DFT results

Within r²SCAN+rVV10, the reaction C3H9OSi* + H2 → C3H10OSi + H* at a full inhibitor layer of (dimethylamino)trimethylsilane (bound by SiMe3(NMe2) + H* → SiC3H9* + C2H7N; 3.9 per nm²) on a-Ta2O5 with a surface OH coverage of 4.7 per nm² (slab cell with a surface area of 1.27 nm²) (remark: one patch of a glass that a learned potential made; the slab has a lower form) is found to have a H-Ta distance of the bond formed in the reaction, in the product geometry of 1.83 angstrom.